First-principles data

Crystal	Space group	System	Functional	Remark	Result
ZrTiPd2Cu2Al2	P-4m2, no. 115	-	MS-PBEl	-	electronic DOS in a window of about ±0.2 eV centered on the Fermi energy 0.451 states/eV per atom
TaNbCN	R3m, no. 160	-	PBEsol+SOC	-	electronic DOS in a window of about ±0.2 eV centered on the Fermi energy 0.287 states/eV per atom; mean magnitude of the group velocity on the Fermi surface 7.652 10⁵ m/s
SrAu5	P6/mmm, no. 191	-	HSE06 hybrid DFT	doubtful	electronic DOS in a window of about ±0.2 eV centered on the Fermi energy 0.291 states/eV per atom
Au4Si	I-42m, no. 121	-4.5% uniaxial strain along [110]	HSE06 hybrid DFT	-	electronic DOS in a window of about ±0.2 eV centered on the Fermi energy 0.098 states/eV per atom; axial stress under uniaxial loading (tensile positive) -2.428 GPa
Sc2C	P-3m1, no. 164	+1% biaxial strain in the (0001) plane, other dimensions held	HSE06 hybrid DFT	-	electronic DOS in a window of about ±0.2 eV centered on the Fermi energy 0.549 states/eV per atom; mean magnitude of the group velocity on the Fermi surface 2.735 10⁵ m/s; E_strained − E_unstrained 2.909 meV/atom; mean in-plane normal stress in the tension-positive convention 2.550 GPa
YAg2In4	P4/mmm, no. 123	on the lattice of ScAg2In4	WC	-	electronic DOS in a window of about ±0.2 eV centered on the Fermi energy 0.383 states/eV per atom
Ir2RhAg	Pmm2, no. 25	-	DFT (PBEsol)	-	electronic DOS in a window of about ±0.2 eV centered on the Fermi energy 1.045 states/eV per atom; mean magnitude of the group velocity on the Fermi surface 3.492 10⁵ m/s; VRH shear modulus G 125.3 GPa; VRH-averaged elastic modulus E 324.3 GPa; direction-averaged ω_p 5.698 eV; direction-averaged ρλ 7.231 10⁻¹⁶ Ω m²
Pb2Si3	C2/m, no. 12	-	DFT (PBEsol)	-	electronic DOS in a window of about ±0.2 eV centered on the Fermi energy 0.107 states/eV per atom; VRH shear modulus G 28.87 GPa; VRH-averaged elastic modulus E 73.34 GPa; Poisson's ratio (Voigt–Reuss–Hill average) 0.270; longitudinal wave speed c_L in a polycrystal 3.845 km/s; speed of sound (shear waves, polycrystal) 2.158 km/s
Mo4WRu	P4/mmm, no. 123	-	optB88-vdW	-	electronic DOS in a window of about ±0.2 eV centered on the Fermi energy 1.030 states/eV per atom
YPd6Zn	P4/mmm, no. 123	-	DFT (PBEsol)	-	electronic DOS in a window of about ±0.2 eV centered on the Fermi energy 0.961 states/eV per atom; VRH shear modulus G 48.62 GPa; VRH-averaged elastic modulus E 132.5 GPa; c11 195.0 GPa; c12 136.5 GPa; c13 147.9 GPa
MoNb2CN2	I4/mmm	-	HISS	-	electronic DOS in a window of about ±0.2 eV centered on the Fermi energy 0.268 states/eV per atom
Sc2ZrN3	P-3m1, no. 164	-	r2SCAN meta-GGA	-	electronic DOS in a window of about ±0.2 eV centered on the Fermi energy 0.167 states/eV per atom; direction-averaged ω_p 4.913 eV; ab-plane unscreened plasma frequency 5.471 eV; direction-averaged ρλ 16.82 10⁻¹⁶ Ω m²; ρλ perpendicular to the c-axis 13.72 10⁻¹⁶ Ω m²; ρλ along the c-axis 30.72 10⁻¹⁶ Ω m²
Mg3TaPd4	P4/mmm	on the lattice of Mg3HfPd4	BLYP	-	electronic DOS in a window of about ±0.2 eV centered on the Fermi energy 0.643 states/eV per atom
HfTi2Te6	P-31m, no. 162	-	rev-vdW-DF2	-	electronic DOS in a window of about ±0.2 eV centered on the Fermi energy 0.473 states/eV per atom
BaSr2Zn	I4/mmm, no. 139	-	r2SCAN meta-GGA	-	electronic DOS in a window of about ±0.2 eV centered on the Fermi energy 0.956 states/eV per atom
MgHfZn	I4mm, no. 107	-	DFT-LDA	-	electronic DOS in a window of about ±0.2 eV centered on the Fermi energy 0.591 states/eV per atom; mean magnitude of the group velocity on the Fermi surface 4.566 10⁵ m/s